Simulation summary

PET-OMat-S (machine-learned potential) run on Zr6Cr (R-3, No. 148) finished: elastic constant C44 = 10.43 GPa, isotropic Poisson ratio (VRH) = 0.435, polycrystalline longitudinal elastic wave velocity v_l = 3.909 km s⁻¹, isotropic aggregate V_S = 1.326 km s⁻¹, θ_D from elastic constants = 161.3 K
MACE-MPA-0 (machine-learned potential) run on Pb2BiI (R-3m, No. 166) finished: elastic constant C44 = 14.66 GPa, isotropic Poisson ratio (VRH) = 0.337, polycrystalline longitudinal elastic wave velocity v_l = 2.310 km s⁻¹, isotropic aggregate V_S = 1.145 km s⁻¹, θ_D from elastic constants = 112.7 K